GGA-PBEsol gives Ga₂MgGeN₄ (space group I4̄2m) a min. optical phonon freq. at Γ (imag. as negative) of 200.9 cm^-1, an average ε∞ of 5.606, a mean κ_lat (T = 300 K) of 81.47 W/(m·K), a phonon thermal conductivity perpendicular to the c-axis at room temperature of 81.51 W/(m·K), a κL along the c axis at room temperature of 81.40 W/(m·K) and an average lattice thermal conductivity of the isotopically pure crystal at room temperature of 88.49 W/(m·K).
EAM (force field) gives γ-CuTi (applied [100]–[001] shear of +3%) a min. optical phonon freq. at Γ (imag. as negative) of 164.7 cm^-1.
PET-OMAD-S (machine-learned potential) gives ordered In₀.₂₅Al₀.₇₅Bi (space group Cm) a min. optical phonon freq. at Γ (imag. as negative) of 28.78 cm^-1.
DFT-LDA predicts that ordered PbGe₀.₅Sn₀.₅ (space group P3m1) (-2.4% (0001) biaxial strain) has a min. optical phonon freq. at Γ (imag. as negative) of 21.96 cm^-1.
GGA-PBEsol gives high-pressure clinoenstatite (MgSiO3) (space group C2/c) (at 2 GPa) a min. optical phonon freq. at Γ (imag. as negative) of 161.0 cm^-1.
PET-OMAD-S (machine-learned potential) gives Cu₄BaAs₂ (space group Cmmm) a min. optical phonon freq. at Γ (imag. as negative) of 26.89 cm^-1.
r²SCAN predicts that Hg₃BeTe₄ (space group P3m1) has a min. optical phonon freq. at Γ (imag. as negative) of 14.92 cm^-1.
PET-MAD-S 1.6 (machine-learned potential) predicts that Tl₂YLuTe₃S (space group Pm) has a min. optical phonon freq. at Γ (imag. as negative) of 25.50 cm^-1.
HSE predicts that Ga₂Cr₅Ti (space group P4̄m2) has a min. optical phonon freq. at Γ (imag. as negative) of 93.46 cm^-1.
GGA-PBEsol predicts that Na2TaBiO6 (space group R3) has a min. optical phonon freq. at Γ (imag. as negative) of 40.64 cm^-1, an average ε∞ of 5.954, a zero-frequency electronic refractive index (directional average) of 2.440 and a double refraction (ne − no) of 0.046.
PET-OMat-S (machine-learned potential) predicts that WV2C3 (space group Amm2) has a min. optical phonon freq. at Γ (imag. as negative) of 160.1 cm^-1.
vdW-DF2 gives AlInSbBi (space group Pmm2) (-2.4% (010) biaxial strain) a min. optical phonon freq. at Γ (imag. as negative) of 36.15 cm^-1.